Calculated properties

LAK gives BaCd in Pm-3m, cubic (r2SCAN-optimized geometry) a ballistic conductance per unit area across the (001) plane of 0.437 ×10¹⁵ S/m², a ballistic conductance per unit area across the (110) plane of 0.475 ×10¹⁵ S/m² and a ballistic conductance per unit area across the (111) plane of 0.500 ×10¹⁵ S/m².